Calculated properties

With r2SCAN, we obtain for the B(C) defect in a sheet of Sc4C2F3 (1 in 8) a work function φ of 3.62 eV. Calculations on a film with its surfaces parallel to the (001) planes of ScZr2Fe (about 8 Å thick (on the ordered crystal's own axes)) with PBEsol yield a work function φ of 3.77 eV. With vdW-DF-cx, we obtain for the (110) surface of ScZrIrAg [F-43m, #216] (9.3 Å film) a work function φ of 3.96 eV. With LDA, we obtain for the (10-10) surface of UCuGa [P63/mmc, #194] (4.0 Å film) a work function φ of 4.86 eV.